CsCuSe (space group P63/mmc), on the lattice of TlCuSe; r2SCAN; elastic constant C33 104.1 GPa; elastic constant C44 41.22 GPa; Poisson's ratio (Voigt–Reuss–Hill average) 0.302; v_L (polycrystal) 4.411 km/s; v_t (polycrystal) 2.348 km/s; θ_D from elastic constants 271.2 K
mu-Co6Nb7, uniaxially strained by +1.5% along [11-20], zero transverse strain; r2SCAN; DOS near E_F (about ±0.4 eV) 1.022 states/eV per atom; strain energy per atom 3.257 meV atom⁻¹; stress along the uniaxial loading direction (positive for tension) 5.490 GPa
In2Ca3O5Se (space group P4/mmm); PBEsol (remark: doubtful); hole effective mass m_h* harmonically averaged over directions 0.898 mₑ
AlGa6AsSb6 (space group Imm2); r2SCAN+D3(BJ)-ATM; conduction-band effective mass 0.04 mₑ
V6CSe2 (space group C2/m); PBEsol; DOS near E_F (about ±0.2 eV) 0.821 states/eV per atom
ordered TaNiAl0.5In0.5 (space group P-4m2), in the Ta2Pt2AlIn lattice; HSE06; bulk modulus B 84 GPa
CuZnP2O7 (space group C2/c); r2SCAN; ΔH_f -2.04 eV per atom
chalcopyrite magnesium silicon nitride, (001)-plane biaxial strain: +1.2%; PBEsol; mean atomic volume 10.7 Å³ per atom
antiperovskite tetracobalt nitride, under uniaxial strain of +1% in the [001] direction; SCAN; mean atomic volume 10.2 Å³ per atom
Nb2GaScO8 (space group P-1); r2SCAN; unit-cell edge length a 4.724 angstrom; b lattice parameter 5.640 angstrom; unit-cell edge length c 10.05 angstrom; ρ_calc 5.314 g cm⁻³; avg. NN distance r_NN 1.931 angstrom; shortest Ga nearest-neighbour distance 1.961 angstrom
ScSeS (space group P-1); SevenNet-l3i5 (machine-learned potential); lowest ω_opt(Γ) (< 0 if imaginary) 56.86 cm⁻¹
C26H16Te2 (space group P2/c); rVV10; lowest ω_opt(Γ) (< 0 if imaginary) 14.54 cm⁻¹
iridium (Ir), (110)-plane biaxial strain: +3%; MN12-SX; calculated bandgap energy 0.00 eV [experiment: unstrained Ir (fcc, Fm-3m): band gap 0 eV (a metal, no gap)]
NiB4 (space group R-3m), +0.8% biaxial strain in the (0001) plane; PET-OMat-S (machine-learned potential); mean atomic volume 7.4 Å³ per atom
CuGe4Se5 (space group Immm); PBEsol; mean atomic volume 20.1 Å³ per atom
BiAlCa2O6 (space group I4/m); MS2; conduction-band effective mass 0.38 mₑ
Cu2Ti (space group Cmcm), under uniaxial strain of -0.75% in the [001] direction; SevenNet-0 (machine-learned potential); mean atomic volume 13.3 Å³ per atom
ordered SnS0.2Te0.8 (space group R-3m), (10-10)-plane biaxial strain: +1%; r2SCAN; mean atomic volume 31.0 Å³ per atom
VZrMgSrO6 (space group F-43m); r2SCAN; DOS near E_F (about ±0.2 eV) 0.284 states/eV per atom; spin polarisation of the electronic states near the Fermi level 99.91 %; largest local magnetic moment (spin contribution) 0.956 Bohr magnetons
WVNbTaTe8 (space group Cm), (100)-plane biaxial strain: +4.5%; r2SCAN+rVV10; calculated bandgap energy 0.00 eV
Pt5Lu (space group P6/mmm); r2SCAN; mean atomic volume 17.9 Å³ per atom
Pt3SnS4Se4 (space group P3m1); GFN1-xTB (tight binding); lowest ω_opt(Γ) (< 0 if imaginary) -150.5 cm⁻¹
TaBaO3 (space group Pm-3m); r2SCAN; mean atomic volume 13.7 Å³ per atom
Al3Np (space group Pm-3m); LDA (remark: not the ground state); lowest ω_opt(Γ) (< 0 if imaginary) 191.5 cm⁻¹